Calculations on Hf0.5Zr0.5O2 (polar orthorhombic, No. 29) doped with Al on 3.12% of cation sites and F on 1.56% of anion sites (fully relaxed, one Zr16Hf15AlO63F SQS, lowest unconstrained polarization switching pathway found for 32 f.u.) with GGA-PBEsol (remark: not checked against measurements) yield an energy barrier for polarization reversal of 45.4 meV per formula unit.
Calculations on polar orthorhombic (space group No. 29) HfO2 with Sc on 6.25% of cation sites, compensating V_O on 1.56% and uncompensated V_O on 3.12% of O sites (σ = 0, Hf30Sc2O61 SQS (one configuration), homogeneous P reversal through Pbcm, O anions traversing the metal planes) with r²SCAN+rVV10 (remark: not checked against measurements) yield an energy barrier for polarization reversal of 163.8 meV per formula unit, an energy of the switched state referenced to the as-built state, dopants staying on the same sites of 16.3 meV per formula unit and a c-axis spontaneous polarization, half the polarization change on switching of 67.3 μC/cm2.
With HSE06 on r²SCAN+rVV10 geometries, we obtain for polar o-ZrO2 with 6.25% of the cations replaced by Si ((111) film, equibiaxial strain 0%, one SQS realization (Zr30Si2O64), lowest unconstrained path found for polarization switching in 32 f.u.) (remark: not checked against measurements; the path passes a structure below both polar states) an energy barrier for polarization reversal of 5.4 meV per formula unit.
With HSE06 on r²SCAN+rVV10 geometries, we obtain for wurtzite Zn0.67Mg0.33O with 6.25% uncompensated vacancies on the oxygen sublattice (stress-free, single Zn32Mg16O45 special quasirandom structure, collective polarization reversal through the hexagonal-BN-like intermediate) (remark: not checked against measurements) an energy barrier for polarization reversal of 78.5 meV per formula unit.
With r²SCAN+rVV10, we obtain for polar Pca2₁ Hf0.5Zr0.5O2 containing Sc on 6.25% of cation sites together with compensating O-site vacancies on 1.56% of O sites ((111) film, equibiaxial strain -2%, one SQS realization (Hf15Zr15Sc2O63), lowest unconstrained path found for polarization switching in 32 f.u.) (remark: not checked against measurements) an energy barrier for polarization reversal of 29.1 meV per formula unit.
With GGA-PBEsol, we obtain for wurtzite AlN with Ga on 83.3% of the cation sites (stress-free, one quasi-random Ga40Al8N48 cell, lowest unconstrained path found for polarization reversal in 48 formula units) (remark: not checked against measurements) an energy barrier for polarization reversal of 110.3 meV per formula unit.
Calculations on polar Pca2₁ Hf0.5Zr0.5O2 containing Y on 6.25% of cation sites together with compensating O-site vacancies on 1.56% of O sites (biaxially strained (-1%) (001) film, single Hf15Zr15Y2O63 SQS, coherent polarization reversal through the tetragonal structure) with r²SCAN (remark: not checked against measurements) yield an energy barrier for polarization reversal of 46.1 meV per formula unit, an energy of the switched state referenced to the as-built state, dopants staying on the same sites of 17.2 meV per formula unit and a c-axis spontaneous polarization, half the polarization change on switching of 50.0 μC/cm2.
With r²SCAN+rVV10, we obtain for polar Pca2₁ Hf0.5Zr0.5O2 containing Ga on 6.25% of cation sites together with compensating O-site vacancies on 1.56% of O sites (biaxially strained (+2%) (001) film, single Hf15Zr15Ga2O63 SQS, coherent polarization reversal, O-crossing path through Pbcm (cation planes traversed)) (remark: not checked against measurements) an energy barrier for polarization reversal of 162.1 meV per formula unit, an energy of the switched state referenced to the as-built state, dopants staying on the same sites of 5.9 meV per formula unit and a c-axis spontaneous polarization, half the polarization change on switching of 74.3 μC/cm2.
With LDA, we obtain for wz-GaN with a cation-site B concentration of 16.7% ((0001) film, equibiaxial strain +1%, one SQS realization (Ga40B8N48), lowest unconstrained path found for polarization switching in 48 f.u.) (remark: not checked against measurements) an energy barrier for polarization reversal of 103.9 meV per formula unit.
Calculations on wurtzite AlN with Sc on 45.8% of the cation sites (stress-free, one quasi-random Al26Sc22N48 cell, lowest unconstrained path found for polarization reversal in 48 formula units) with HSE06 on r²SCAN+rVV10 geometries (remark: not checked against measurements; the saddle is unconfirmed) yield an energy barrier for polarization reversal of 20.4 meV per formula unit.
Calculations on polar orthorhombic (Pca21) ZrO2 with 12.5% Ce on the cation sites, the dopants filling adjacent cation planes in turn, normal to the a axis (no applied stress, Zr28Ce4O64 supercell, polarization reversed uniformly by way of the tetragonal phase) with GGA-PBEsol (remark: not checked against measurements) yield an energy barrier for polarization reversal of 22.3 meV per formula unit, an energy of the switched state referenced to the as-built state, dopants staying on the same sites of -0.1 meV per formula unit and a c-axis spontaneous polarization, half the polarization change on switching of 50.0 μC/cm2.
With LDA, we obtain for wurtzite GaN with Zn on 4.17% of the cation sites and Nb on 2.08% of the cation sites (stress-free, one quasi-random Ga45Zn2NbN48 cell, lowest unconstrained path found for polarization reversal in 48 formula units) (remark: not checked against measurements) an energy barrier for polarization reversal of 117.1 meV per formula unit.
Calculations on (Mg, Ti)-codoped w-GaN with Mg on 4.17% and Ti on 4.17% of cation sites (stress-free, single Ga44Mg2Ti2N48 special quasirandom structure, collective polarization reversal through the hexagonal-BN-like intermediate) with r²SCAN+rVV10 (remark: not checked against measurements) yield an energy barrier for polarization reversal of 424.1 meV per formula unit, an energy of the switched state referenced to the as-built state, dopants staying on the same sites of 0.8 meV per formula unit and a c-axis spontaneous polarization, half the polarization change on switching of 132.7 μC/cm2.
Calculations on polar Pca2₁ ZrO2 with cation-site fractions of 3.12% Y and 3.12% Ta (mechanically free, single SQS configuration Zr30YTaO64, uniform polarization flip, spacer layers turn polar and polar layers turn into spacers) with r²SCAN+rVV10 (remark: not checked against measurements; the band's highest image may be no saddle; another path to the same state is lower) yield an energy barrier for polarization reversal of 102.3 meV per formula unit.
With r²SCAN+rVV10, we obtain for polar orthorhombic (Pca21) HfO2 with Si on 3.12% of the cation sites (stress-free, one quasi-random Hf31SiO64 cell, lowest unconstrained path found for polarization reversal in 32 formula units) (remark: not checked against measurements) an energy barrier for polarization reversal of 31.7 meV per formula unit.
Calculations on wurtzite AlN with Mg on 4.17% of the cation sites and Hf on 4.17% of the cation sites (stress-free, one quasi-random Al44Mg2Hf2N48 cell, lowest unconstrained path found for polarization reversal in 48 formula units) with HSE06 on r²SCAN+rVV10 geometries (remark: not checked against measurements) yield an energy barrier for polarization reversal of 83.9 meV per formula unit.
Calculations on polar Pca2₁ HfO2 with cation-site fractions of 3.12% La and 3.12% Ta (unstressed, one Hf30LaTaO64 SQS, uniform polarization inversion, polar → tetragonal → reversed polar) with LDA (remark: not checked against measurements) yield an energy barrier for polarization reversal of 69.9 meV per formula unit, an energy of the switched state referenced to the as-built state, dopants staying on the same sites of -3.6 meV per formula unit and a c-axis spontaneous polarization, half the polarization change on switching of 55.9 μC/cm2.
Calculations on (Li, Nb)-codoped w-GaN with Li on 12.5% and Nb on 12.5% of cation sites (fully relaxed, one Ga36Li6Nb6N48 SQS, lowest unconstrained polarization switching pathway found for 48 f.u.) with HSE06 on r²SCAN+rVV10 geometries (remark: not checked against measurements; the saddle is unconfirmed) yield an energy barrier for polarization reversal of 60.8 meV per formula unit.
With r²SCAN+rVV10, we obtain for wz-AlN with a cation-site Sc concentration of 41.7% (+1% biaxially strained (0001) film, disorder represented by a single Al28Sc20N48 SQS, concerted polarization flip through the flat-layered hexagonal structure) (remark: not checked against measurements) an energy barrier for polarization reversal of 113.5 meV per formula unit and an energy of the switched state referenced to the as-built state, dopants staying on the same sites of -2.4 meV per formula unit.
Calculations on polar o-HfO2 with 3.12% of the cations replaced by Ce (unstressed, one Hf31CeO64 SQS, uniform polarization inversion, polar → tetragonal → reversed polar) with r²SCAN+rVV10 (remark: not checked against measurements) yield an energy barrier for polarization reversal of 78.2 meV per formula unit, an energy of the switched state referenced to the as-built state, dopants staying on the same sites of -0.1 meV per formula unit and a c-axis spontaneous polarization, half the polarization change on switching of 53.0 μC/cm2.
Calculations on polar Pca2₁ ZrO2 containing B on 6.25% of cation sites together with compensating O-site vacancies on 1.56% of O sites (fully relaxed, one Zr30B2O63 SQS, lowest unconstrained polarization switching pathway found for 32 f.u.) with HSE06 on r²SCAN+rVV10 geometries (remark: not checked against measurements; the saddle is unconfirmed) yield an energy barrier for polarization reversal of 64.2 meV per formula unit.
With r²SCAN+rVV10, we obtain for ZrO2 in the polar orthorhombic Pca2_1 structure with Ga replacing 6.25% and Sc replacing 6.25% of the cations, charge-balanced by vacancies on 3.12% of the O sites (mechanically free, single SQS configuration Zr28Ga2Sc2O62, uniform polarization flip, spacer layers turn polar and polar layers turn into spacers) (remark: not checked against measurements; the polar phase is strongly distorted) an energy barrier for polarization reversal of 45.0 meV per formula unit, an energy of the switched state referenced to the as-built state, dopants staying on the same sites of 43.9 meV per formula unit and a c-axis spontaneous polarization, half the polarization change on switching of 39.3 μC/cm2.
With GGA-PBEsol, we obtain for wz-GaN with a cation-site Sc concentration of 16.7% (-3% biaxially strained (0001) film, disorder represented by a single Ga40Sc8N48 SQS, concerted polarization flip through the flat-layered hexagonal structure) (remark: not checked against measurements) an energy barrier for polarization reversal of 570.2 meV per formula unit and an energy of the switched state referenced to the as-built state, dopants staying on the same sites of 0.6 meV per formula unit.
Calculations on polar Pca2₁ ZrO2 containing Mg on 3.12% of cation sites together with compensating O-site vacancies on 1.56% of O sites ((001) film, +2% biaxial strain, Zr31MgO63 SQS cell, homogeneous polarization switching with polar and spacer layers interchanged) with r²SCAN+rVV10 (remark: not checked against measurements; the path passes a structure below both polar states) yield an energy barrier for polarization reversal of 18.0 meV per formula unit.
With LDA, we obtain for polar orthorhombic (Pca21) Hf0.5Zr0.5O2 with Ti on 6.25% of the cation sites (stress-free, one quasi-random Hf15Zr15Ti2O64 cell, uniform polarization reversal through the tetragonal structure) (remark: not checked against measurements) an energy barrier for polarization reversal of 54.3 meV per formula unit, an energy of the switched state referenced to the as-built state, dopants staying on the same sites of 2.2 meV per formula unit and a c-axis spontaneous polarization, half the polarization change on switching of 57.2 μC/cm2.
With LDA, we obtain for ZrO2 in the polar orthorhombic Pca2_1 structure with Y replacing 6.25% and Ge replacing 3.12% of the cations, charge-balanced by vacancies on 1.56% of the O sites (σ = 0, Zr29Y2GeO63 SQS (one configuration), homogeneous P reversal through Pbcm, O anions traversing the metal planes) (remark: not checked against measurements) an energy barrier for polarization reversal of 122.9 meV per formula unit, an energy of the switched state referenced to the as-built state, dopants staying on the same sites of 6.0 meV per formula unit and a c-axis spontaneous polarization, half the polarization change on switching of 70.1 μC/cm2.
Calculations on polar orthorhombic (Pca21) HfO2 with Mo on 12.5% of the cation sites and compensating vacancies on 6.25% of the cation sites (stress-free, one quasi-random Hf26Mo4O64 cell, uniform polarization reversal with the polar and spacer layers swapping roles) with GGA-PBEsol (remark: not checked against measurements) yield an energy barrier for polarization reversal of 34.1 meV per formula unit, an energy of the switched state referenced to the as-built state, dopants staying on the same sites of 7.2 meV per formula unit and a c-axis spontaneous polarization, half the polarization change on switching of 43.4 μC/cm2.
Calculations on (Zn, V)-codoped w-AlN with Zn on 25% and V on 12.5% of cation sites (fully relaxed, one Al30Zn12V6N48 SQS, lowest unconstrained polarization switching pathway found for 48 f.u.) with GGA-PBEsol (remark: not checked against measurements) yield an energy barrier for polarization reversal of 65.2 meV per formula unit.
Calculations on HfO2 (polar orthorhombic, No. 29) doped with Nb on 3.12% of cation sites and N on 1.56% of anion sites (σ = 0, Hf31NbO63N SQS (one configuration), homogeneous P reversal through Pbcm, O anions traversing the metal planes) with r²SCAN (remark: not checked against measurements) yield an energy barrier for polarization reversal of 175.2 meV per formula unit, an energy of the switched state referenced to the as-built state, dopants staying on the same sites of 4.5 meV per formula unit and a c-axis spontaneous polarization, half the polarization change on switching of 69.0 μC/cm2.
Calculations on ZrO2 in the polar orthorhombic Pca2_1 structure with La replacing 3.12% and Al replacing 3.12% of the cations, charge-balanced by vacancies on 1.56% of the O sites (fully relaxed, one Zr30LaAlO63 SQS, lowest unconstrained polarization switching pathway found for 32 f.u.) with GGA-PBEsol (remark: not checked against measurements) yield an energy barrier for polarization reversal of 20.6 meV per formula unit.
Calculations on (Mg, Hf)-codoped w-GaN with Mg on 12.5% and Hf on 12.5% of cation sites (fully relaxed, one Ga36Mg6Hf6N48 SQS, lowest unconstrained polarization switching pathway found for 48 f.u.) with LDA (remark: not checked against measurements) yield an energy barrier for polarization reversal of 88.2 meV per formula unit.
Calculations on polar orthorhombic (Pca21) ZrO2 with uncompensated vacancies on 1.56% of the O sites (stress-free, Zr32O63 cell, uniform polarization reversal with the polar and spacer layers swapping roles) with HSE06 on r²SCAN+rVV10 geometries (remark: not checked against measurements) yield an energy barrier for polarization reversal of 39.7 meV per formula unit.